DFT results

interface between SiO₂ and Si(001), Si dangling bond (backed by three Si, a model of the Pb1 centre) with N in place of the Si near the interface, 0.7 Å deep in Si, measured from interface 2 by HSE06 hybrid DFT (remark: one site in one model; shallow levels aren't counted) => equilibrium charge state for any Fermi level position in the Si gap 0.00 e
an O vacancy near the interface of HfO2/SiO2 on Si(001), 2.1 Å into the amorphous SiO2 from interface 2, the first interface of SiO2 with HfO2, at a site bonded to 2 Si by HSE06 hybrid DFT (remark: one site in one model; shallow levels aren't counted) => equilibrium charge state for any Fermi level position in the Si gap 0.00 e